First-principles data

crystal & symmetry & case & theory & calculated band-gap energy [eV] \\
\hline
Pb3PtSr & No. 107 & at 5 GPa & BEEF-vdW & 0.0 \\
TlCdRbCl6 & No. 149 & on the lattice of CsCdTlCl6 & HSE & 3.7 \\